Calculated properties

Crystal  Symmetry  Method  Result
Mn3SiBi2  P-1  r²SCAN+rVV10  E_form -0.1 eV/atom
TiTa3N6  Cm  DFT (r2SCAN)  D_calc 9.25 g/cc; formation energy with respect to competing phases 38 meV per atom; E_coh 7.10 eV/atom; density of states at the Fermi energy 0.08 per eV per atom